First-principles data

At the r2SCAN+rVV10 level, BeAl$_2$TeSe$_3$ (P1) shows an alloy formation enthalpy from the I$\bar{4}$ parent compounds BeAl$_2$Te$_4$ and BeAl$_2$Se$_4$ of 17.95 meV per atom.